Simulation summary

Compound  Space group  Functional  Enthalpy of formation [eV per atom]
CuNi2Se4  C2/m  MACE-MPA-0 (machine-learned potential)  -0.22